Simulation summary

Compound  Space group  Case  Functional  Result
NiFe  Pmmn  (100) facet, 7.5 Å thick film  DFT (LDA)  D(E) averaged from about 0.2 eV below to about 0.2 eV above EF 1.108 states/eV per atom; spin polarization around the Fermi energy -52.52 %; highest spin magnetic moment among all atomic sites 2.916 μ_B
HfNi2Si2  I4/mmm  (100) facet, 3.8 Å thick film  revPBE  D(E) averaged from about 0.2 eV below to about 0.2 eV above EF 0.569 states/eV per atom
Pd2InSb  Pmn21  (100) facet, 7.9 Å thick film  DFT-PBE  D(E) averaged from about 0.2 eV below to about 0.2 eV above EF 0.380 states/eV per atom
CsCl-type AlPd  -  -  DFT-PBEsol  D(E) averaged from about 0.2 eV below to about 0.2 eV above EF 0.315 states/eV per atom
ZrB2  -  (11-20)-oriented film, t ≈ 8 Å, outermost Zr atoms replaced with Hf  DFT-r2SCAN  D(E) averaged from about 0.2 eV below to about 0.2 eV above EF 0.399 states/eV per atom
Ag  -  -  DFT-PBE  D(E) averaged from about 0.2 eV below to about 0.2 eV above EF 0.275 states/eV per atom; mean carrier speed at the Fermi energy 13.95 10⁵ m/s
Hf2Pd  I4/mmm  -  DFT-PBE  D(E) averaged from about 0.2 eV below to about 0.2 eV above EF 0.604 states/eV per atom; mean carrier speed at the Fermi energy 4.757 10⁵ m/s
Pt3Cd  Pm-3m  -  DFT-PBEsol  D(E) averaged from about 0.2 eV below to about 0.2 eV above EF 0.981 states/eV per atom
TaNbN2  P-6m2  (11-20) facet, 4.4 Å thick film  DFT-PBE  D(E) averaged from about 0.2 eV below to about 0.2 eV above EF 0.894 states/eV per atom
Pt2Ni3  C2/m  -  DFT-PBEsol  D(E) averaged from about 0.2 eV below to about 0.2 eV above EF 1.549 states/eV per atom; spin polarization around the Fermi energy -71.00 %; highest spin magnetic moment among all atomic sites 0.764 μ_B
TiAl2  Cmmm  (010) facet, 17.9 Å thick film  optB88-vdW  D(E) averaged from about 0.2 eV below to about 0.2 eV above EF 0.444 states/eV per atom
Ru2Pt  Immm  (010) facet, 9.6 Å thick film  DFT-PBE  D(E) averaged from about 0.2 eV below to about 0.2 eV above EF 1.256 states/eV per atom